## interstitial H in a non-crystalline In-Ga-Mg mixed oxide (In:Ga:Mg = 1:1:1 by moles of metal), number of atoms: 154, sample index: 6
r2SCAN results
remark: a learned potential made the glass; not checked against measurements
mean O-site energy relative to the most stable form identified, over all O sites, +1 charge state: 0.92 eV
site-to-site energy standard deviation over all O sites, charge +1: 0.40 eV